crystal, system, functional, remark, net number of unpaired spins (1 Å apart)
isolated neutral Cl–Ca atom pair, "spin treatment: unrestricted, state: lowest found", scalar-relativistic ωB97M-V, unlike r2SCAN's, 1